optB88-vdW//r2SCAN+rVV10 run on amorphous SiO₂ with 4.1 OH/nm², reaction O-H* + MoCl5 → O-MoCl4* + HCl, cell footprint 1.45 nm² (remark: r2SCAN+rVV10 missed its lab check on barriers; a lower path may exist; one patch of a glass that a learned potential made; the slab has a lower form) finished: activation barrier from the adsorbed state = 0.56 eV, TS energy relative to separated reactants = -0.62 eV
HSE06-D3(BJ)//r2SCAN+rVV10 with a ωB97M-V cluster correction run on otherwise Cl-covered Si(001)-2×1, reaction SiHCl3(g) → SiCl3* + H* (dissociative adsorption) at the two atoms of one dimer (bare Si and bare Si), 2.36 nm² cell (remark: r2SCAN+rVV10 missed its lab check on barriers) finished: activation energy from the adsorbed state = 0.91 eV, E_TS relative to the separated reactants = 0.16 eV, reverse activation energy = 2.43 eV, overall E_a (max. rise from any state to a later state) = 0.91 eV